* hydroxylated m-HfO$_2$(-111) with 2.3 terminal OH, 2.3 bridging OH and 2.3 H$_2$O per nm², surface Hf atom (bonded to 6 O, and to N of the adsorbate; 1.9 Å below the adsorbate-free surface's top heavy atom) beside intact adsorbed pyridine, surface coverage 0.76 nm⁻²: r²SCAN ΔSCF on r²SCAN+rVV10 geometries (remark: its lab check passed, but had no case like this; less sure for a transition metal in a compound) Hf 4f7/2 BE shift from the substrate signal 0.22 eV, Hf 4f7/2 initial-state shift vs. the substrate line 0.15 eV, Hf 4f7/2 final-state shift vs. the substrate line 0.07 eV